DFT results

S added to a Ga dangling bond backed by two As and one O, near the interface between Al2O3 and the cation-terminated (001) face of In0.5Ga0.5As, 0.4 Å into the In0.5Ga0.5As from interface 1, its upper cation-terminated (001) face against Al2O3 / HISS (remark: one site in one model; shallow levels aren't counted; a lower structure may be missing; the passivant also bonds to other atoms) / stable charge state q at E_F = E_V (In0.5Ga0.5As) 1 e / q (E_F at In0.5Ga0.5As CBM) -1 e
a P vacancy with added H near the interface of pseudomorphic In0.5Ga0.5As on InP(001), 2.3 Å into the InP from interface 1 / HSE06 (remark: one site in one model; shallow levels aren't counted) / stable charge state q at E_F = E_V (In0.5Ga0.5As) 2 e / q (E_F at In0.5Ga0.5As CBM) 0.00 e